First-principles data

MgCsH3 in R-3m, #166 was studied in r²SCAN+SOC, where its atomic volume equals 16.6 Å^3/atom.